Computed values

vapor-phase addition of BCl₃ to the tantalum complex Ta((CH₃)₃CN)(N(CH₃)₂)3 to form Ta(BCl₂NC(CH₃)₃)(N(CH₃)₂)3Cl / ωB97X-D3(BJ) (remark: a species has a lower, rearranged form) / distance in the product between the formerly bonded B and Cl atoms: 3.58 Å / B-Cl Mayer BO (cleaved bond, product): 0.00 / length of the new tantalum–chlorine bond in the reaction product: 2.44 Å / Mayer bond index for the Ta-Cl bond formed in the product: 0.96 / length of the new boron–nitrogen bond in the reaction product: 1.36 Å / Mayer bond index for the B-N bond formed in the product: 1.61